La2HfO5 [Pnma] by r2SCAN => bulk over shear modulus 2.33, longitudinal sound speed 5.68 km/s, transverse sound speed 2.97 km/s, mean sound speed 3.32 km/s, Debye temperature 396 K, minimum lattice thermal conductivity 1.0 W/(m K)